Computed values

Within DFT (LDA), ordered Ga0.5Al1.5NAs in P3m1 (remark: doubtful: it includes the strain energy of another functional's geometry) is found to have a formation enthalpy of -0.46 eV/atom.